At the HSE06+D3 level, SbOF (space group Pbca) shows a calculated band gap of 4.41 eV.

At the DD-r2SCANH with spin-orbit coupling level, Sc3RhO6 (space group R-3) shows a calculated band gap of 4.38 eV.